Simulation summary

Calculations on Ca3Hg4Te (R-3m) with DFT (r2SCAN) yield a heat of formation of -0.83 eV/atom.